Calculated properties

When Au$_{\mathrm{Cr}}$ in C11b Cr$_2$Al (1 out of 18) is calculated with r2SCAN, the electronic DOS in a window of about ±0.4 eV centered on the Fermi energy is 0.662 states/eV per atom.